1. Al2Ga3In3As8 (I-43m): r2SCAN+rVV10 density 5.11 g/cm³, decomposition energy (negative if stable) 15 meV/atom, cohesion energy 3.50 eV per atom
2. GaInO3 (Pna2_1): r2SCAN rigidity modulus 59 GPa, Young's modulus E 157 GPa
3. VAl3O6 (C2), (1 0 1)-oriented surface: r2SCAN+U ionisation energy 4.70 eV
4. Au3CuHf4 (Pmm2): PBEsol bulk modulus K 148 GPa
5. Se2S (C2): HSE06 magnetization M 0.00 μB per atom
6. CrTa2Re2O15 (C2): r2SCAN+rVV10 E_form -2.14 eV per atom
7. Mo3NbAl8N16H8 (P6_3/mmc): r2SCAN bulk modulus K 82 GPa
8. Ta2Cu4La2Ba4O17 (P4/mmm), (1 1 3)-oriented surface: r2SCAN E_surf 1.05 J/m2
9. BiSr3As3 (P2_13): r2SCAN+rVV10 volume per atom 29.8 Å³ per atom
10. Sc4CO3 (I4/mmm): r2SCAN volume per atom 11.4 Å³ per atom
11. Sn3Co2Te3 (R32), (01-12)-oriented surface: r2SCAN r2SCAN energy change on adsorption of H2 without dissociation -0.17 eV
12. CoBaN (P4/mmm): r2SCAN density 5.87 g/cm³, decomposition energy (negative if stable) 23 meV/atom, cohesion energy 4.38 eV per atom, N(EF) 0.24 per eV per atom
13. HfAlLi3O5 (Cm): HSE06 theoretical band gap Eg 6.74 eV
14. TiW5Ge2 (Pmma): r2SCAN density 14.80 g/cm³, decomposition energy (negative if stable) 139 meV/atom, cohesion energy 6.57 eV per atom, N(EF) 0.44 per eV per atom
15. Mg2RuF6 (P42/mnm): r2SCAN bulk modulus K 112 GPa
16. CdLi3AsSe (R-3m), (0001)-oriented surface: r2SCAN+rVV10 ionisation energy 3.43 eV
17. CuPS3 (P4_2/mnm): r2SCAN+rVV10 rigidity modulus 17 GPa, Young's modulus E 44 GPa
18. Ga3Ru4Zr (R-3m), (11-20)-oriented surface: BEEF-vdW, on RPBE's structures H adsorption energy (BEEF-vdW) -0.52 eV, E_ads of CO (BEEF-vdW) -1.98 eV, BEEF-vdW adsorption energy difference E_ads(H) − E_ads(CO) 1.45 eV
19. Al13MgNaTe20 (P1), (1 -1 0)-oriented surface: r2SCAN+rVV10 E_surf 0.32 J/m2
20. Lu2LaO3N (Pnma): r2SCAN volume per atom 14.2 Å³ per atom
21. Mo6BiY11Ba18O54 (C2/m): HSE06 theoretical band-gap energy (incl. SOC) 0.72 eV
22. Pr3Nd2Ge3 (P63/mcm), (10-12) surface: r2SCAN E_surf 0.90 J/m2
23. CdSnAs4 (Pnma): r2SCAN+rVV10 bulk modulus K 31 GPa
24. Ga2Ta4C (Pbam), helium at an interstitial site: r2SCAN binding energy of a single interstitial He atom -2.83 eV, ΔV on adding one He atom 3.9 Å³, M_tot(host cell + one He atom) − M_tot(host cell) 0.00 μ_B